Compound  Symmetry  Case  Method  Result
β-RbCuC₂  -  -  r²SCAN+D3(BJ)  electron band mass 0.47 m_0
RbNiO₆I  P312  pressurized to 6 GPa  revTPSS  volume 14.2 Å³/atom
Nb2RuPt3Si4  P-4m2  at 15 GPa  GGA-PBEsol  density of states within about 0.2 eV of the Fermi energy 0.506 states/eV per atom
FeAl₅Cd  Ama2  -  optPBE-vdW  volume 16.2 Å³/atom